La replacing Hf complexed with Y replacing Hf (LaHf–YHf) in monoclinic HfO2 (P21/c) (charge -1, spin 1/2, about C1 symmetry, nucleus: O with 1 Hf at 2.06 Å, 1 O at 2.13 Å, 1 Y at 2.17 Å and 1 La at 2.30 Å, with the most spin) was studied in HSE06 hybrid DFT (remark: this charge is never the stable one), where its principal ¹⁷O hyperfine value (smallest in size) equals 35.0 MHz, its principal ¹⁷O hyperfine value (middle in size) equals 36.4 MHz, its principal ¹⁷O hyperfine value (largest in size) equals -232 MHz and its core-polarization part of the isotropic ¹⁷O hyperfine coupling equals 76.6 MHz.

Within HSE06 hybrid DFT, Ti replacing Hf complexed with Y replacing Hf (TiHf–YHf) in ordered Hf0.5Zr0.5O2 (Pc) (polar orthorhombic phase, Hf and Zr in alternate (001) planes, charge 0, spin 1/2, about C1 symmetry, nucleus: O with 1 Ti at 1.87 Å, 1 Zr at 2.25 Å and 1 Y at 2.55 Å, 2.26 Å from the atom with the most spin) (remark: a lower, rearranged state exists) is found to have a principal ¹⁷O hyperfine value (smallest in size) of 11.3 MHz, a principal ¹⁷O hyperfine value (middle in size) of 12.8 MHz, a principal ¹⁷O hyperfine value (largest in size) of -163 MHz and a core-polarization part of the isotropic ¹⁷O hyperfine coupling of 51.4 MHz.

C replacing Al complexed with Zn replacing Al (CAl–ZnAl) in α-Al2O3 (R-3c) (charge +2, spin 1, about C1 symmetry, nucleus: O with 3 Al at 1.79 to 1.88 Å, 2.51 Å from the atom with the most spin) was studied in HSE06 hybrid DFT, where its principal ¹⁷O hyperfine value (smallest in size) equals -2.49 MHz, its principal ¹⁷O hyperfine value (middle in size) equals -4.48 MHz, its principal ¹⁷O hyperfine value (largest in size) equals -19.2 MHz and its core-polarization part of the isotropic ¹⁷O hyperfine coupling equals 4.87 MHz.